Calculated properties

Q: What does r²SCAN+rVV10 with HSE06 band edges give for TiTc(110) on top of MgO(100) (remark: this method failed a lab check: a barrier's change between two metals on one substrate)?
A: The electron barrier is 2.93 eV and the hole barrier is 3.76 eV.

Q: What does r²SCAN+rVV10 with HSE06 band edges give for Im-3m Cr(110) on P63/mmc WSe2(0001) (remark: this method failed a lab check: a barrier's change between two metals on one substrate)?
A: The electron barrier is 0.566 eV and the hole barrier is 0.850 eV.